BeTe in F-43m, Be vacancy by r2SCAN with HSE06 band edges (remark: further charges may be stable) -> (−1/−2) CTL above the VBM 1.25 eV, (−1/−2) CTL below the CBM 1.45 eV